Simulation summary

bare MgO(100) surface, surface Mg atom (bonded to 5 O, and to O of the adsorbate; 0.1 Å above the adsorbate-free surface's top heavy atom; one of 2 alike) beside adsorbed atomic O, adsorbate coverage of 0.71 per nm²
functional: HSE06 ΔSCF on r²SCAN+rVV10 geometries
remark: its calibration, in a metal, may not carry over
binding energy E_b of the magnesium 2p3/2 level with respect to the vacuum level of the surface without adsorbates (calibrated to one measured line): 54.04 eV